Calculated properties

1. bare monoclinic HfO2(001), Co atom (bonded to 7 C, and to 2 Hf of the surface) of intact adsorbed CoCp(CO)2, coverage 0.95 per nm²: r2SCAN+rVV10 (remark: the surface is metastable, as it has a lower form; a bond of the surface opens) smallest bond length d(Co–C) 1.80 angstrom, longest Co–C bond length 2.12 angstrom, minimum Co–Hf bond distance to the substrate 2.91 angstrom, length of the longest bond from cobalt to surface hafnium 3.10 angstrom, z − z(top heavy atom of the adsorbate-free surface) 1.1 angstrom